Computed values

MACE-MPA-0 (machine-learned potential) run on Ca3TiO5 (I4/mcm, #140) finished: c44 = 28.55 GPa, Poisson's ratio (Voigt–Reuss–Hill average) = 0.309, longitudinal wave velocity of the polycrystalline aggregate = 6.450 km s⁻¹, transverse elastic wave velocity in the polycrystal = 3.393 km s⁻¹, Debye temperature from elastic constants = 472.6 K